DFT results

compound & system & functional & remark & ⁷⁵As isotropic hyperfine coupling constant a$_{iso}$ [MHz] & ⁷⁵As anisotropic hyperfine constant b (A∥ = a + 2b) [MHz] \\
\hline
cubic GaAs & cobalt at the gallium position, charge -1, spin 3/2, about Td symmetry, nucleus: As with 4 Ga at 2.45 to 2.46 Å, 6.18 Å from the atom with the most spin, mean of 12 alike & DFT-HSE06 & the isotropic part lacks core polarization; in a test radical the isotropic part was over 25% off the all-electron value & 6.48 & 0.85 \\